Calculated properties

When YRhZn (space group Cmcm, No. 63) is calculated with PBEsol, the bulk modulus B is 114 GPa.
We ran MACE-MPA-0 (machine-learned potential) on CuAg2In (space group I4/mmm) and found that its bulk modulus B is 81 GPa.
We ran PBEsol on IrPdIn (space group C2/m, No. 12) and found that its bulk modulus B is 199 GPa.
When Hf2Nb2CN3 (space group P4/mmm, No. 123) is calculated with SevenNet-0 (machine-learned potential), the bulk modulus B is 284 GPa.
We ran MACE-MPA-0 (machine-learned potential) on Sr3ZnO (space group Pm-3m, No. 221) and found that its bulk modulus B is 31 GPa.
We ran PBEsol on Ti2CuAl (space group Amm2, No. 38) and found that its bulk modulus B is 126 GPa.
We ran optB88-vdW on TiCu3 (space group Pm-3m) and found that its bulk modulus B is 125 GPa.
We ran PBEsol on YZrPd2Sb2 (space group P-3m1, No. 164) and found that its bulk modulus B is 103 GPa.
When Fr2CuAgTiS4 (space group C222, No. 21) is calculated with PBEsol, the bulk modulus B is 33 GPa.
We ran PET-MAD-S 1.6 (machine-learned potential) on ZrCuPdAl (space group F-43m, No. 216) and found that its bulk modulus B is 142 GPa.
We ran PBEsol on Pt4AgTi5 (space group Pmmm) and found that its bulk modulus B is 195 GPa.
We ran PBEsol on BaSrBeAs2 (space group Cmc21, No. 36) and found that its bulk modulus B is 41 GPa.
We ran HSE06 on TiMo2Cr (space group P4/mmm, No. 123) and found that its bulk modulus B is 227 GPa.
When In2SbBi (space group I-42d, No. 122) is calculated with PBEsol, the bulk modulus B is 39 GPa.
When SnPb5SiC (space group I-4) is calculated with PET-OMat-S (machine-learned potential), the bulk modulus B is 39 GPa.
We ran HSE06+D3(BJ) on Sc3HF2Br3I3 (space group Cm, No. 8) and found that its bulk modulus B is 37 GPa.
When LiFeHf2O6 (space group R3, No. 146) is calculated with PBEsol, the bulk modulus B is 139 GPa.
When In3Ga2AsBi4 (space group Imm2) is calculated with PET-MAD-S 1.6 (machine-learned potential), the bulk modulus B is 41 GPa.
We ran PET-MAD-S 1.6 (machine-learned potential) on SrLaCu2Sb2 (space group P-3m1, No. 164) and found that its bulk modulus B is 58 GPa.
When CsNaTe (space group P-6m2, No. 187) is calculated with HSE06, the bulk modulus B is 14 GPa.
When AlGeP (space group P3m1, No. 156) is calculated with PET-OMat-S (machine-learned potential), the bulk modulus B is 72 GPa.
We ran PBEsol on W2AlInO8 (space group Cm) and found that its bulk modulus B is 222 GPa.
When chalcopyrite ZnSiSb2 is calculated with PET-MAD-S 1.6 (machine-learned potential), the bulk modulus B is 55 GPa.
We ran MACE-MPA-0 (machine-learned potential) on NaCa2TaO5 (space group Immm) and found that its bulk modulus B is 112 GPa.
When Ti4Se5 (space group I4/m, No. 87) is calculated with PBEsol, the bulk modulus B is 94 GPa.
We ran PBEsol on In2Ga2PSbAs2 (space group Pm, No. 6) and found that its bulk modulus B is 59 GPa.
We ran PET-OMAD-S (machine-learned potential) on TiVNb2N2 (space group Imm2, No. 44) and found that its bulk modulus B is 202 GPa.
When VNb2 (space group Cmmm, No. 65) is calculated with PET-MAD-S 1.6 (machine-learned potential), the bulk modulus B is 136 GPa.
When Y4Ti4Pb3Ge (space group I4mm) is calculated with PET-OMat-S (machine-learned potential), the bulk modulus B is 71 GPa.
We ran PBEsol on KGaAsH (space group P3m1, No. 156) and found that its bulk modulus B is 34 GPa.
We ran PET-MAD-S 1.6 (machine-learned potential) on RbLiZrF6 (space group P312) and found that its bulk modulus B is 28 GPa.
We ran PET-OMat-S (machine-learned potential) on NbWMo3 (space group Cmcm, No. 63) and found that its bulk modulus B is 246 GPa.